First-principles data

crystal & method & remark & adsorption energy relative to the free atom (negative = bound) [eV] \\
\hline
one Ti adatom on strained Cu(111) (ε_xx = ε_yy = +1.5%) & RPBE & the same calculation in r2SCAN+rVV10 missed its lab check on metal adatoms & -2.930 \\
individual Ru adatom on a one-atom-thick Co overlayer lattice-matched to its Ru(0001) substrate & r2SCAN+rVV10 & this method missed its lab check on metal adatoms; a lower site may have been missed; the adatom is metastable, as it's lower once it enters or rearranges the surface; it's partly embedded in the top layer; functionals disagree on its spin; the added element's arrangement is assumed & -5.382 \\
a single Mo adatom on Mo(110) under 3% of biaxial compression & RPBE & the same calculation in r2SCAN+rVV10 missed its lab check on metal adatoms & -4.614 \\